Computed values

compound & symmetry & method & atomic volume [Å³/atom] \\
\hline
MgHg2STeSe & P1 & PET-OMat-S+D3(BJ) (machine-learned potential) & 28.8 \\